Simulation summary

[r2SCANh] K2Ta4O11 (space group R-3c): static dielectric constant = 43.8
[r2SCAN+rVV10] CeTe2I2(111) surface (space group No. 12): surface energy = 0.22 J/m²
[DFT (r2SCAN)] Y3Si4 (space group No. 63): width of the hyperbolic range of photon energy = 0.00 eV, chroma C* = 3, lightness L* = 77, redness a* = 3, yellowness b* = 0.0, least plasma energy over polarisations = 2.73 eV
[r2SCAN, with independent particles] pyrite-type iridium(IV) oxide: film's extinction coefficient k at 193 nm = 1.86, film's refractive index n at 193 nm = 2.51
[DFT (r2SCAN)] ordered IrSn0.5Si0.5 (space group No. 59): formation energy = -0.54 eV per atom
[Boltzmann equation in r2SCAN] SnCdCu2Te3Se (space group No. 8): share of the lattice thermal conductivity that is tunnelling between modes at 300 K by the Boltzmann equation in r2SCAN = 2.10 %, ratio of the best direction's lattice thermal conductivity to the worst's at 300 K by the Boltzmann equation in r2SCAN = 1.21, lattice thermal conductivity in its worst direction at 300 K by the Boltzmann equation in r2SCAN = 3.77 W/(m K), mean width of the phonons, as a share of their frequency, at 300 K by the Boltzmann equation in r2SCAN = 2.33 %, mean lattice thermal conductivity in r2SCAN at 300 K = 4.2 W/(m K)
[DFT (r2SCAN)] SnZnCu2Te3Se (space group No. 8): electron-phonon coupling λ with 0.05 holes per atom in r2SCAN = 0.118, logarithmic mean energy of the phonons that couple with 0.05 holes per atom in r2SCAN = 9.1 meV, superconducting temperature by anisotropic theory with 0.05 holes per atom in r2SCAN = 0.0 K, superconducting temperature with 0.05 holes per atom in r2SCAN = 0.0 K
[DFT (r2SCAN)] GaCdNd (space group No. 186) (remark: 4f moments left out): magnetic moment = 0.00 μB per atom
[DD-r2SCANH with spin-orbit coupling] beta-gallium sesquiselenide: theoretical band gap = 2.39 eV; vs lab value: band gap 2.04 eV (β, 77 K, indirect, electroabsorption)
[r2SCAN+rVV10] MgGeAs2 (space group I-42d): lattice thermal conductivity along a at 300 K by the Boltzmann equation in r2SCAN = 14.29 W/(m K), lattice thermal conductivity along b at 300 K by the Boltzmann equation in r2SCAN = 14.29 W/(m K), lattice thermal conductivity along c at 300 K by the Boltzmann equation in r2SCAN = 15.96 W/(m K), free path beyond which half of the heat is carried at 300 K by the Boltzmann equation in r2SCAN = 165.1 nm, mean lattice thermal conductivity with one isotope of each element at 300 K by the Boltzmann equation in r2SCAN = 15.17 W/(m K), share of the heat-carrying phonons' scattering that is by four-phonon collisions at 300 K by the Boltzmann equation in r2SCAN = 9.8 %
[r2SCAN+rVV10] ordered Mg0.25Cd0.75Se (space group No. 121): magnetic moment = 0.00 μB per atom
[phonons at Γ and the response to a field (r2SCAN)] ordered ZnTe0.5Se0.5 (space group No. 160): static permittivity, as AMSET was given it = 10.3, polar phonon's effective energy = 27 meV